Relaxed structures from a DFT study of interstitial He at the 1/2⟨110⟩ edge dislocation in Ag (Fm-3m)

They can include metastable forms and reference structures, such as a clean host or a free molecule. Learned potentials proposed many of the starting structures, and made any amorphous part.

The defect in the perfect supercell (Ag288He), relaxed in PBEsol with the first 36 atoms held:
289
Lattice="22.9323 0 0 11.4661 21.0646 0 0 0 9.93" pbc="T T T"
Ag 11.466 7.022 0
Ag 14.333 7.022 0
Ag 25.799 14.043 0
Ag 18.633 9.362 0.828
Ag 24.366 16.384 0.828
Ag 14.333 4.681 1.655
Ag 22.932 11.703 1.655
Ag 25.799 11.703 1.655
Ag 28.665 11.703 1.655
Ag 12.899 7.022 2.483
Ag 15.766 7.022 2.483
Ag 24.366 14.043 2.483
Ag 8.6 9.362 3.31
Ag 17.199 9.362 3.31
Ag 12.899 4.681 4.138
Ag 21.499 11.703 4.138
Ag 24.366 11.703 4.138
Ag 27.232 11.703 4.138
Ag 11.466 7.022 4.965
Ag 14.333 7.022 4.965
Ag 25.799 14.043 4.965
Ag 18.633 9.362 5.793
Ag 24.366 16.384 5.793
Ag 14.333 4.681 6.62
Ag 22.932 11.703 6.62
Ag 25.799 11.703 6.62
Ag 28.665 11.703 6.62
Ag 12.899 7.022 7.448
Ag 15.766 7.022 7.448
Ag 24.366 14.043 7.448
Ag 8.6 9.362 8.275
Ag 17.199 9.362 8.275
Ag 12.899 4.681 9.103
Ag 21.499 11.703 9.103
Ag 24.366 11.703 9.103
Ag 27.232 11.703 9.103
Ag 8.609 0.008 0.009
Ag 11.471 0.003 0.005
Ag 14.329 0.002 0.005
Ag 17.186 0.003 0.006
Ag 20.045 0.007 0.01
Ag 8.601 7.026 0.001
Ag 17.197 7.024 0.001
Ag 20.062 7.027 0.002
Ag 8.595 14.041 0.002
Ag 11.46 14.03 0.01
Ag 14.33 14.028 0.008
Ag 17.2 14.031 0.009
Ag 20.067 14.042 0.002
Ag 22.933 14.043 0
Ag 28.662 14.042 0
Ag 2.861 0.127 0.161
Ag 7.178 2.346 0.833
Ag 10.039 2.346 0.833
Ag 12.899 2.343 0.833
Ag 15.76 2.343 0.833
Ag 18.619 2.346 0.833
Ag 21.479 2.347 0.834
Ag 1.402 2.387 0.831
Ag 4.324 2.386 0.832
Ag 7.168 9.367 0.827
Ag 10.032 9.361 0.83
Ag 12.898 9.358 0.831
Ag 15.765 9.359 0.831
Ag 21.497 9.368 0.828
Ag 24.365 9.368 0.825
Ag 27.233 9.368 0.825
Ag 10.024 16.381 0.83
Ag 18.634 16.382 0.829
Ag 21.502 16.382 0.827
Ag 27.228 16.383 0.827
Ag 30.09 16.383 0.828
Ag 12.897 16.344 0.862
Ag 15.761 16.345 0.862
Ag 2.865 4.7 1.649
Ag 14.329 18.731 1.636
Ag 5.741 4.698 1.654
Ag 8.605 4.686 1.659
Ag 11.469 4.684 1.657
Ag 17.195 4.685 1.659
Ag 20.057 4.688 1.66
Ag 22.921 4.699 1.653
Ag 8.598 11.702 1.657
Ag 11.464 11.697 1.661
Ag 14.331 11.694 1.664
Ag 17.199 11.697 1.66
Ag 20.065 11.704 1.657
Ag 11.427 18.728 1.692
Ag 17.23 18.728 1.689
Ag 20.081 18.724 1.66
Ag 22.937 18.724 1.658
Ag 25.794 18.725 1.656
Ag 28.652 18.724 1.657
Ag 31.508 18.724 1.661
Ag 1.407 0.006 2.513
Ag 4.319 0.007 2.512
Ag 7.182 0.007 2.477
Ag 10.041 0.003 2.487
Ag 12.899 0.002 2.487
Ag 15.756 0.002 2.487
Ag 18.615 0.003 2.488
Ag 21.473 0.006 2.479
Ag 4.299 7.032 2.478
Ag 7.168 7.028 2.482
Ag 10.035 7.023 2.484
Ag 18.629 7.025 2.484
Ag 21.495 7.029 2.482
Ag 24.363 7.033 2.478
Ag 10.026 14.038 2.486
Ag 12.897 14.029 2.498
Ag 15.763 14.029 2.498
Ag 18.634 14.041 2.486
Ag 21.501 14.042 2.482
Ag 27.23 14.042 2.482
Ag 30.093 14.042 2.482
Ag 2.862 2.344 3.295
Ag 8.605 2.345 3.316
Ag 11.467 2.344 3.315
Ag 14.33 2.342 3.315
Ag 17.191 2.344 3.316
Ag 20.054 2.346 3.317
Ag 5.741 2.354 3.308
Ag 22.917 2.353 3.308
Ag 5.733 9.365 3.308
Ag 11.466 9.36 3.313
Ag 14.332 9.357 3.313
Ag 20.065 9.364 3.31
Ag 22.931 9.367 3.308
Ag 25.798 9.368 3.308
Ag 11.45 16.371 3.32
Ag 14.33 16.381 3.332
Ag 17.208 16.374 3.318
Ag 20.072 16.38 3.308
Ag 22.935 16.382 3.309
Ag 25.796 16.383 3.31
Ag 28.658 16.381 3.309
Ag 31.52 16.38 3.31
Ag 4.297 4.696 4.127
Ag 7.169 4.687 4.138
Ag 10.035 4.683 4.141
Ag 15.763 4.683 4.14
Ag 18.628 4.684 4.142
Ag 21.494 4.687 4.138
Ag 24.364 4.698 4.126
Ag 7.164 11.701 4.137
Ag 10.03 11.697 4.141
Ag 12.898 11.693 4.145
Ag 15.765 11.694 4.144
Ag 18.634 11.699 4.14
Ag 12.871 18.719 4.114
Ag 15.786 18.72 4.112
Ag 18.65 18.72 4.15
Ag 21.509 18.723 4.138
Ag 24.367 18.724 4.139
Ag 27.224 18.724 4.138
Ag 30.081 18.723 4.14
Ag 32.94 18.719 4.152
Ag 5.762 -0.002 4.939
Ag 22.895 -0.002 4.938
Ag 8.613 0.002 4.966
Ag 11.47 0.002 4.97
Ag 14.328 0.001 4.97
Ag 17.186 0.001 4.968
Ag 20.041 0.002 4.966
Ag 5.733 7.028 4.962
Ag 8.6 7.023 4.965
Ag 17.198 7.023 4.966
Ag 20.064 7.024 4.965
Ag 22.93 7.03 4.962
Ag 25.798 7.032 4.959
Ag 8.591 14.039 4.965
Ag 11.454 14.026 4.972
Ag 14.33 14.025 4.975
Ag 17.207 14.027 4.97
Ag 20.071 14.04 4.964
Ag 22.935 14.042 4.965
Ag 28.66 14.042 4.964
Ag 14.329 21.058 4.993
Ag 7.169 2.345 5.796
Ag 10.035 2.343 5.797
Ag 12.898 2.343 5.797
Ag 15.761 2.342 5.796
Ag 18.623 2.344 5.798
Ag 21.491 2.345 5.797
Ag 1.432 2.382 5.764
Ag 4.296 2.381 5.766
Ag 7.166 9.364 5.791
Ag 10.031 9.358 5.794
Ag 12.898 9.357 5.796
Ag 15.765 9.358 5.795
Ag 21.498 9.365 5.791
Ag 24.365 9.367 5.79
Ag 27.233 9.367 5.79
Ag 12.868 16.338 5.794
Ag 15.791 16.337 5.794
Ag 10.014 16.38 5.794
Ag 18.645 16.38 5.792
Ag 21.506 16.381 5.792
Ag 27.226 16.382 5.792
Ag 30.087 16.38 5.792
Ag 14.333 18.592 6.456
Ag 2.865 4.699 6.617
Ag 5.735 4.695 6.616
Ag 8.601 4.684 6.622
Ag 11.467 4.683 6.622
Ag 17.197 4.683 6.623
Ag 20.061 4.685 6.623
Ag 22.927 4.697 6.615
Ag 8.597 11.699 6.621
Ag 11.464 11.692 6.625
Ag 14.331 11.69 6.628
Ag 17.2 11.695 6.624
Ag 20.067 11.7 6.621
Ag 11.474 18.728 6.639
Ag 17.187 18.729 6.636
Ag 20.077 18.719 6.617
Ag 22.936 18.723 6.62
Ag 25.794 18.724 6.621
Ag 28.652 18.723 6.621
Ag 31.514 18.717 6.618
Ag 1.276 0.131 7.371
Ag 4.446 0.124 7.369
Ag 4.3 7.033 7.442
Ag 7.167 7.028 7.446
Ag 10.033 7.022 7.448
Ag 18.631 7.024 7.449
Ag 21.496 7.029 7.446
Ag 24.364 7.033 7.443
Ag 10.022 14.029 7.449
Ag 18.639 14.03 7.448
Ag 21.502 14.041 7.448
Ag 27.229 14.042 7.447
Ag 30.092 14.04 7.447
Ag 7.215 0 7.452
Ag 10.048 0.001 7.452
Ag 12.9 0.001 7.452
Ag 15.757 0.001 7.452
Ag 18.609 0.001 7.453
Ag 21.442 0 7.452
Ag 12.899 14.025 7.46
Ag 15.762 14.025 7.459
Ag 2.863 2.334 8.271
Ag 8.609 2.348 8.28
Ag 11.469 2.344 8.279
Ag 14.33 2.342 8.279
Ag 17.189 2.344 8.28
Ag 20.047 2.348 8.28
Ag 5.755 2.384 8.288
Ag 22.901 2.387 8.291
Ag 5.733 9.367 8.273
Ag 11.466 9.358 8.278
Ag 14.333 9.357 8.279
Ag 20.065 9.364 8.275
Ag 22.931 9.368 8.273
Ag 25.798 9.369 8.272
Ag 11.438 16.342 8.268
Ag 17.222 16.343 8.266
Ag 14.33 16.395 8.286
Ag 20.076 16.379 8.275
Ag 22.936 16.382 8.274
Ag 25.795 16.383 8.275
Ag 28.655 16.381 8.275
Ag 31.515 16.377 8.276
He 14.321 19.887 8.266
Ag 4.296 4.701 9.096
Ag 7.173 4.696 9.105
Ag 10.036 4.685 9.106
Ag 15.762 4.683 9.104
Ag 18.626 4.686 9.106
Ag 21.488 4.698 9.106
Ag 24.365 4.702 9.096
Ag 7.166 11.703 9.103
Ag 10.031 11.697 9.107
Ag 12.897 11.692 9.111
Ag 15.765 11.694 9.11
Ag 18.633 11.699 9.105
Ag 18.681 18.726 9.104
Ag 21.514 18.725 9.103
Ag 24.367 18.725 9.103
Ag 27.223 18.724 9.104
Ag 30.075 18.725 9.104
Ag 32.907 18.726 9.105
Ag 12.74 18.603 9.196
Ag 15.911 18.602 9.191
Ag 0.001 -0.001 9.924
Ag 5.72 -0.002 9.919
Ag 5.734 7.032 9.928
Ag 22.929 7.034 9.928
Ag 25.798 7.036 9.925

The defect in the perfect supercell (Ag288He), relaxed in PBEsol with the first 38 atoms held:
289
Lattice="22.9323 0 0 11.4661 21.0646 0 0 0 9.93" pbc="T T T"
Ag 11.466 7.022 0
Ag 14.333 7.022 0
Ag 22.932 14.043 0
Ag 25.799 14.043 0
Ag 12.899 2.341 0.828
Ag 18.633 9.362 0.828
Ag 24.366 16.384 0.828
Ag 14.333 4.681 1.655
Ag 22.932 11.703 1.655
Ag 25.799 11.703 1.655
Ag 12.899 7.022 2.483
Ag 15.766 7.022 2.483
Ag 24.366 14.043 2.483
Ag 8.6 9.362 3.31
Ag 17.199 9.362 3.31
Ag 12.899 4.681 4.138
Ag 21.499 11.703 4.138
Ag 24.366 11.703 4.138
Ag 27.232 11.703 4.138
Ag 11.466 7.022 4.965
Ag 14.333 7.022 4.965
Ag 22.932 14.043 4.965
Ag 25.799 14.043 4.965
Ag 12.899 2.341 5.793
Ag 18.633 9.362 5.793
Ag 24.366 16.384 5.793
Ag 14.333 4.681 6.62
Ag 22.932 11.703 6.62
Ag 25.799 11.703 6.62
Ag 12.899 7.022 7.448
Ag 15.766 7.022 7.448
Ag 24.366 14.043 7.448
Ag 8.6 9.362 8.275
Ag 17.199 9.362 8.275
Ag 12.899 4.681 9.103
Ag 21.499 11.703 9.103
Ag 24.366 11.703 9.103
Ag 27.232 11.703 9.103
Ag 8.642 -0.001 -0.001
Ag 19.944 -0.002 0
Ag 8.6 14.042 0
Ag 11.461 14.004 0.009
Ag 14.338 14.003 0.008
Ag 17.2 14.04 -0.001
Ag 25.787 21.062 -0.001
Ag 28.621 21.062 0.001
Ag 3.152 0.139 0.118
Ag 22.628 0.151 0.143
Ag 1.432 2.349 0.8
Ag 10.046 2.346 0.832
Ag 15.752 2.344 0.833
Ag 4.363 2.439 0.844
Ag 7.198 2.355 0.836
Ag 18.598 2.354 0.838
Ag 21.428 2.448 0.849
Ag 7.169 9.369 0.826
Ag 10.033 9.358 0.831
Ag 12.9 9.353 0.833
Ag 15.767 9.356 0.831
Ag 21.5 9.368 0.824
Ag 24.366 9.37 0.822
Ag 27.233 9.368 0.824
Ag 10.039 16.381 0.827
Ag 15.761 16.382 0.823
Ag 18.635 16.382 0.824
Ag 21.501 16.382 0.826
Ag 27.232 16.382 0.826
Ag 30.099 16.382 0.826
Ag 12.899 16.285 0.895
Ag 2.866 4.709 1.64
Ag 22.934 4.711 1.641
Ag 11.468 18.731 1.641
Ag 14.334 18.733 1.641
Ag 17.208 18.723 1.646
Ag 31.526 18.724 1.649
Ag 5.755 4.716 1.662
Ag 8.611 4.691 1.659
Ag 11.471 4.684 1.657
Ag 17.189 4.689 1.66
Ag 20.043 4.719 1.665
Ag 8.601 11.705 1.657
Ag 11.465 11.687 1.665
Ag 14.334 11.687 1.665
Ag 17.198 11.703 1.657
Ag 20.066 11.703 1.654
Ag 28.665 11.704 1.654
Ag 20.073 18.723 1.652
Ag 22.935 18.722 1.652
Ag 25.798 18.722 1.652
Ag 28.661 18.722 1.653
Ag 1.432 0.009 2.437
Ag 4.374 0.003 2.528
Ag 7.205 0.006 2.492
Ag 10.049 0.001 2.486
Ag 12.898 -0.001 2.483
Ag 15.749 0.001 2.486
Ag 18.592 0.004 2.495
Ag 21.419 0.001 2.543
Ag 4.3 7.036 2.478
Ag 7.173 7.034 2.483
Ag 10.036 7.023 2.484
Ag 18.626 7.033 2.486
Ag 21.498 7.036 2.479
Ag 24.366 7.042 2.471
Ag 10.036 14.042 2.486
Ag 12.899 14.01 2.513
Ag 15.763 14.043 2.486
Ag 18.634 14.042 2.478
Ag 21.5 14.042 2.481
Ag 27.231 14.043 2.481
Ag 30.097 14.041 2.48
Ag 8.616 2.349 3.32
Ag 11.47 2.343 3.314
Ag 14.326 2.343 3.314
Ag 17.181 2.348 3.321
Ag 2.875 2.352 3.271
Ag 5.757 2.355 3.321
Ag 20.038 2.355 3.325
Ag 22.923 2.351 3.273
Ag 5.733 9.366 3.308
Ag 11.466 9.359 3.316
Ag 14.333 9.358 3.315
Ag 20.066 9.367 3.309
Ag 22.932 9.371 3.306
Ag 25.799 9.37 3.306
Ag 11.462 16.38 3.329
Ag 14.338 16.382 3.328
Ag 17.204 16.381 3.3
Ag 20.068 16.383 3.306
Ag 22.934 16.382 3.309
Ag 25.799 16.382 3.309
Ag 28.664 16.382 3.308
Ag 31.528 16.382 3.303
Ag 4.301 4.686 4.127
Ag 7.175 4.689 4.142
Ag 10.038 4.685 4.142
Ag 15.76 4.685 4.142
Ag 18.623 4.689 4.144
Ag 21.497 4.686 4.128
Ag 24.365 4.707 4.107
Ag 7.164 11.7 4.135
Ag 10.032 11.701 4.141
Ag 15.768 11.701 4.141
Ag 18.635 11.701 4.135
Ag 12.9 18.729 4.128
Ag 15.778 18.71 4.136
Ag 18.638 18.724 4.135
Ag 21.502 18.723 4.133
Ag 24.366 18.722 4.134
Ag 27.23 18.722 4.134
Ag 30.096 18.723 4.137
Ag 32.956 18.708 4.143
Ag 12.9 11.692 4.152
Ag 2.906 0.003 4.889
Ag 22.896 0.002 4.898
Ag 5.762 -0.001 4.981
Ag 8.617 0.001 4.968
Ag 11.472 -0.001 4.965
Ag 14.327 -0.001 4.965
Ag 17.18 0 4.97
Ag 20.035 -0.002 4.987
Ag 5.733 7.022 4.961
Ag 8.602 7.023 4.966
Ag 17.198 7.023 4.967
Ag 20.065 7.023 4.962
Ag 22.932 7.031 4.955
Ag 25.799 7.031 4.955
Ag 8.592 14.038 4.959
Ag 11.463 14.036 4.979
Ag 14.337 14.036 4.978
Ag 17.208 14.039 4.957
Ag 20.07 14.042 4.962
Ag 28.662 14.042 4.962
Ag 1.433 2.415 5.719
Ag 4.301 2.342 5.781
Ag 7.174 2.344 5.799
Ag 10.038 2.343 5.799
Ag 15.76 2.342 5.799
Ag 18.623 2.344 5.802
Ag 21.498 2.34 5.783
Ag 7.163 9.358 5.79
Ag 10.031 9.357 5.793
Ag 12.899 9.354 5.796
Ag 15.768 9.357 5.792
Ag 21.499 9.365 5.788
Ag 24.366 9.367 5.788
Ag 27.232 9.364 5.788
Ag 10.019 16.375 5.786
Ag 12.902 16.381 5.804
Ag 15.783 16.376 5.783
Ag 18.639 16.382 5.786
Ag 21.503 16.382 5.789
Ag 27.23 16.381 5.79
Ag 30.095 16.383 5.788
Ag 2.871 4.699 6.606
Ag 5.734 4.68 6.614
Ag 8.602 4.683 6.624
Ag 11.468 4.683 6.623
Ag 17.197 4.683 6.625
Ag 20.067 4.679 6.614
Ag 22.929 4.698 6.607
Ag 8.591 11.691 6.615
Ag 11.462 11.683 6.624
Ag 14.337 11.683 6.624
Ag 17.209 11.692 6.615
Ag 20.07 11.701 6.618
Ag 28.662 11.701 6.618
Ag 11.475 18.726 6.627
Ag 14.332 18.727 6.622
Ag 17.203 18.722 6.624
Ag 20.072 18.72 6.615
Ag 22.935 18.721 6.615
Ag 25.798 18.721 6.615
Ag 28.662 18.72 6.616
Ag 31.533 18.721 6.629
Ag 1.445 0.117 7.171
Ag 4.302 0 7.446
Ag 10.044 -0.002 7.445
Ag 12.898 -0.002 7.445
Ag 4.302 7.032 7.438
Ag 7.166 7.021 7.446
Ag 10.032 7.02 7.448
Ag 18.634 7.02 7.446
Ag 21.498 7.032 7.438
Ag 24.366 7.031 7.438
Ag 10.009 14.004 7.44
Ag 12.9 14.001 7.448
Ag 15.792 14.002 7.438
Ag 18.643 14.038 7.444
Ag 21.503 14.041 7.446
Ag 27.228 14.04 7.446
Ag 30.089 14.038 7.444
Ag 18.653 21.062 7.441
Ag 27.219 21.062 7.446
Ag 30.077 21.062 7.443
Ag 21.501 0 7.452
Ag 11.406 16.277 8.245
Ag 14.4 16.271 8.24
Ag 5.738 2.342 8.273
Ag 8.606 2.34 8.279
Ag 11.468 2.341 8.277
Ag 14.329 2.341 8.277
Ag 17.193 2.339 8.28
Ag 20.062 2.339 8.275
Ag 22.931 2.346 8.261
Ag 2.869 2.351 8.258
Ag 5.735 9.366 8.272
Ag 11.465 9.352 8.278
Ag 14.334 9.353 8.279
Ag 20.065 9.366 8.273
Ag 22.932 9.368 8.27
Ag 25.8 9.368 8.269
Ag 17.222 16.377 8.271
Ag 20.076 16.378 8.27
Ag 22.936 16.38 8.274
Ag 25.797 16.38 8.274
Ag 28.657 16.377 8.271
Ag 31.513 16.376 8.274
Ag 4.304 4.704 9.085
Ag 7.168 4.683 9.103
Ag 10.034 4.681 9.105
Ag 15.765 4.681 9.104
Ag 18.632 4.682 9.103
Ag 21.496 4.705 9.086
Ag 24.366 4.691 9.087
Ag 7.166 11.705 9.102
Ag 10.029 11.687 9.107
Ag 12.899 11.678 9.109
Ag 15.771 11.686 9.106
Ag 18.634 11.703 9.102
Ag 12.916 18.334 9.085
Ag 15.765 18.728 9.101
Ag 18.652 18.712 9.096
Ag 21.51 18.718 9.098
Ag 24.366 18.72 9.098
Ag 27.223 18.717 9.098
Ag 30.083 18.71 9.097
Ag 32.976 18.726 9.104
He 12.859 20.403 9.181
Ag 5.848 0.003 9.927
Ag 11.477 -0.002 9.928
Ag 5.736 7.034 9.926
Ag 8.6 7.023 9.929
Ag 17.2 7.022 9.928
Ag 20.064 7.033 9.925
Ag 22.933 7.034 9.919
Ag 25.799 7.035 9.919
Ag 20.067 14.043 9.929
Ag 28.665 14.043 9.929
